{"formula": "Ca2GaSeBr5", "sg": "P3m1", "xc": "r²SCAN+rVV10", "formation energy per atom [eV per atom]": -1.77}
{"formula": "cubic Zn3Ni3Si4", "sg": "Im-3m, no. 229", "xc": "a learned potential, quasi-harmonic to first order, on a structure that the potential relaxed and DFT didn't", "mean linear thermal expansivity at 300 K calculated with a machine-learned force field (MLFF) [ppm/K]": 12.3, "average coefficient of linear thermal expansion between 300 and 1000 K from a machine-learned interatomic potential [ppm/K]": 13.3, "Grüneisen parameter γ at 300 K (MLIP)": 1.75, "(∂P/∂T)_V at 300 K from a machine-learned interatomic potential [MPa/K]": 4.86, "αa(300 K) from a machine-learned interatomic potential [ppm/K]": 12.3, "b-axis CTE at 300 K (ML potential) [ppm/K]": 12.3}
{"formula": "Li2S", "sg": "Pnma", "xc": "HSE06", "calculated minimum direct band gap [eV]": 5.15}
{"formula": "HfTaTc", "sg": "Cmcm", "xc": "PBEsol", "electron-phonon-coupling-weighted log-average phonon energy [meV]": 16.1, "London penetration depth λL in the clean limit [nm]": 44, "clean-limit coherence length [nm]": 553, "superconducting gap variation over the Fermi surface [%]": 78, "electron–phonon coupling constant times mean square phonon energy [meV²]": 153, "clean-limit depairing current density [MA/cm²]": 10}
{"formula": "cubic Si15C17", "sg": "I-43m, no. 217", "xc": "r2SCAN", "magnetization M [μB per atom]": 0.00}
{"formula": "orthorhombic Y2AsPo5", "sg": "Amm2, no. 38", "xc": "r²SCAN+rVV10", "formation energy per atom [eV per atom]": -0.79}
{"formula": "trigonal Y2O2CN2", "sg": "P-3m1, no. 164", "xc": "r²SCAN, of the electrons alone", "birefringence": 0.282, "refractive index (RI)": 1.951}
{"formula": "rhombohedral PbLi3F6", "sg": "R3, no. 146", "xc": "rev-vdW-DF2", "magnetization M [μB per atom]": 0.04}
{"formula": "monoclinic WSnO4", "sg": "C2/c, no. 15", "xc": "r²SCAN with independent particles and HSE06's gap", "electronic contribution to the relative permittivity at the independent-particle level": 5.07, "reciprocal dispersive power": 14.7, "polarization anisotropy of the absorption onset [eV]": 0.32, "optical absorption coefficient α at 589 nm [per μm]": 0.00}
{"formula": "vacancy-ordered double perovskite PdCs2Br6", "xc": "r²SCAN+rVV10", "density ρ [g cm⁻³]": 4.80, "ΔE vs. competing phases [meV/atom]": -57, "cohesive energy [eV per atom]": 2.85}
{"formula": "tetragonal BeNaAs", "sg": "P4/nmm, no. 129", "xc": "HSE06", "magnetization M [μB per atom]": 0.00}
{"formula": "hexagonal ZnKP", "sg": "P63/mmc, no. 194", "xc": "G0W0 with spin-orbit coupling", "calculated VBM–CBM gap [eV]": 1.98}
{"formula": "Zn2SeCl2", "sg": "I-4m2", "xc": "G0W0 with spin-orbit coupling", "calculated VBM–CBM gap [eV]": 4.30}
{"formula": "trigonal Mo2PoO8", "sg": "P3m1, no. 156", "xc": "HSE06", "calculated VBM–CBM gap [eV]": 4.36}
{"formula": "Bi2Te3-type In2Te3", "xc": "r²SCAN+rVV10", "magnetization M [μB per atom]": 0.00}
{"formula": "hexagonal BaS", "sg": "P63/mmc, no. 194", "experiment": "BaS (Fm-3m): formation enthalpy -464 kJ/mol (298 K)", "xc": "r2SCAN", "formation energy per atom [eV per atom]": -2.36}
{"formula": "rhombohedral CsIO3", "sg": "R3m, no. 160", "xc": "HSE06, of the electrons alone, at long wavelengths", "birefringence": 0.104, "refractive index (RI)": 1.707}
{"formula": "CaAuSn", "sg": "F-43m", "xc": "PBEsol", "phonon contribution to the resistivity at T = 300 K along the best-conducting axis [μΩ·cm]": 31.79, "ρ_max/ρ_min over crystal directions": 1.00, "electron-phonon resistivity at 77 K in the Ziman approximation [μΩ·cm]": 6.55, "relative temperature coefficient of the electron-phonon resistivity, d(ln ρ)/dT, at 300 K [% per K]": 0.35, "electron momentum relaxation time at 300 K (Drude model) [fs]": 7.8, "plasma frequency (PBEsol) [eV]": 4.44}
{"formula": "rhombohedral Ti2DyNaO6", "sg": "R3, no. 146", "xc": "PBEsol", "largest e33 over all crystal orientations [C/m²]": 5.05, "largest d33 over all crystal orientations [pC/N]": 43.3, "highest longitudinal piezoelectric g constant [mV m/N]": 74.2, "largest shear piezoelectric strain constant [pC/N]": 85.0, "hydrostatic piezoelectric coefficient dh [pC/N]": 21.6, "maximum electromechanical coupling coefficient k_t² [%]": 28.2}
{"formula": "monoclinic Li2Ge3ON4", "sg": "Cm, no. 8", "xc": "r²SCAN+rVV10 with independent particles and HSE06's gap", "electronic contribution to the relative permittivity at the independent-particle level": 4.28, "reciprocal dispersive power": 30.4, "polarization anisotropy of the absorption onset [eV]": 1.27, "theoretical maximum solar cell efficiency for a film 500 nm thick [%]": 1.5, "optical absorption coefficient α at 589 nm [per μm]": 0.00}
{"formula": "trigonal Sn2Pd2Mg", "sg": "P-3m1, no. 164", "xc": "PBEsol", "magnetization M [μB per atom]": 0.00}
{"formula": "monoclinic TaZr2YO8", "sg": "P2/c, no. 13", "xc": "r2SCAN", "conduction-band effective mass [m₀]": 2.03}
{"formula": "cubic Au2MgY", "sg": "Fm-3m, no. 225", "xc": "r2SCAN", "V/N [Å3/atom]": 20.5}
{"formula": "hexagonal AlV2B2", "sg": "P-6m2, no. 187", "xc": "PBE", "density ρ [g cm⁻³]": 4.62, "ΔE vs. competing phases [meV/atom]": 73, "cohesive energy [eV per atom]": 5.96, "total DOS at the Fermi energy [per eV per atom]": 0.49}
{"formula": "trigonal ZnGeP2S6", "sg": "P3, no. 143", "xc": "r²SCAN+D4", "density ρ [g cm⁻³]": 3.11}
{"formula": "monoclinic AlNaSiO4", "sg": "P21, no. 4", "xc": "r²SCAN+rVV10", "magnetization M [μB per atom]": 0.00}
{"formula": "orthorhombic PbGaO5P", "sg": "P212121, no. 19", "xc": "r2SCAN", "magnetization M [μB per atom]": 0.00}
{"formula": "BiCl2F", "sg": "Cm", "xc": "vdW-DF-cx", "formation energy per atom [eV per atom]": -1.54}
{"formula": "tetragonal CaZnSe4C4N4", "sg": "I-4, no. 82", "xc": "HSE06", "calculated minimum direct band gap [eV]": 4.33}
{"formula": "monoclinic Mo2Tb2C3", "sg": "C2/m, no. 12", "xc": "r2SCAN", "remark": "4f moments left out", "magnetization M [μB per atom]": 0.00}
{"formula": "tetragonal AlBe3Pd2Rh2", "sg": "P4/mmm, no. 123", "xc": "r2SCAN", "ρ(300 K) [μΩ·cm]": 4.7}
{"formula": "KNbCl6", "sg": "I-4", "xc": "r²SCAN+rVV10", "V/N [Å3/atom]": 28.6}